Q: What does PBEsol give for the (010) surface of AgSn2Se3 (Immm) (11.4 Å film)?
A: The surface formation energy is 0.25 J/m2.

Q: What does vdW-DF3-opt2 give for V substituting for Rh in Rh (Fm-3m) (12.5% V)?
A: The electronic density of states near the Fermi level (within about 0.4 eV) is 1.103 states/eV per atom.

Task: estimate the MN15 result for orthorhombic AlYO3.
Answer: computed maximum bandgap in the neighbourhood of the Fermi energy 9.191 eV and computed energy gap between occupied and unoccupied states 9.191 eV

Task: estimate the BLYP result for Fe3Pt2Ni (C2/m).
Answer: electronic density of states near the Fermi level (within about 0.2 eV) 0.677 states/eV per atom, spin polarization around the Fermi energy -54.62 % and largest single-site spin moment (m_max) 2.803 μ_B

Q: What does optB88-vdW give for the (100) surface of YAlN2 (Pna21) (11.9 Å film)?
A: The computed electronic band gap is 1.62 eV.

Q: What does HSE03 give for the (100) orthorhombic Ni5ZrB2 surface (#71) (t_film = 6.7 Å)?
A: The computed electronic band gap is 0.00 eV.

Task: estimate the r2SCAN+SOC result for the (001) surface of TiTaSn (I4/mmm) (14.6 Å film) (remark: doubtful: it includes the strain energy of another functional's geometry).
Answer: surface formation energy 0.90 J/m2

Q: What does PET-OMat-S (machine-learned potential) give for orthorhombic Ni5Mg (#65)?
A: The mean atomic volume is 11.6 A^3/atom.

Task: estimate the MACE-MPA-0 (machine-learned potential) result for a neutral Ti vacancy in hexagonal In3RhIrTi3 (#174) (supercell size: 24 atoms, reference: pure elements).
Answer: formation energy 2.27 eV

Q: What does GW (G0W0@r2SCAN) give for triclinic NbSi7N8O4 (#1) (dopants far apart)?
A: The computed maximum bandgap in the neighbourhood of the Fermi energy is 2.607 eV and the computed energy gap between occupied and unoccupied states is 2.224 eV.

Q: What does r2SCAN give for the (010) monoclinic Ni4Co2La3 surface (#12) (t_film = 5.9 Å)?
A: The electronic density of states near the Fermi level (within about 0.2 eV) is 0.528 states/eV per atom, the spin polarization around the Fermi energy is -30.93 % and the largest single-site spin moment (m_max) is 1.776 μ_B.

Q: What does r2SCAN give for Ni substituting for Pt (site 4 of 4) in V2Pt9Au (P4/mmm) (1 in 18) (remark: doubtful)?
A: The a-axis length is 3.899 Å, the c-axis lattice parameter is 11.79 Å, the mean dopant–neighbour distance over the 12 closest atoms is 2.736 Å and the change in cell volume per atom is -1.103 %.

Task: estimate the PBEsol result for Hf incorporated on the Sc sublattice (12-fold site) in hexagonal ZnSc6Sb2 (#189) (5.56% Hf doping).
Answer: electronic density of states near the Fermi level (within about 0.4 eV) 1.284 states/eV per atom

Q: What does mTASK give for orthorhombic ordered Cd0.25Mg0.75Te (#25)?
A: The direction-averaged hole mass mh (harmonic mean) is 0.660 m_e.

Q: What does HSE06 give for the (010) monoclinic V2Sc2O7 surface (#12) (t_film = 13.3 Å)?
A: The largest single-site spin moment (m_max) is 0.826 μ_B.

Q: What does r2SCAN give for the (101) tetragonal VRb2F2Br4 surface (#139) (t_film = 11.6 Å)?
A: The largest single-site spin moment (m_max) is 0.984 μ_B.